Simulation summary

Q: What does LDA give for Cu2InBS4 [I-4]?
A: The CuInS$_2$–CuBS$_2$ mixing energy (I$\bar{4}$2d endmembers as reference) is 29.31 meV/atom.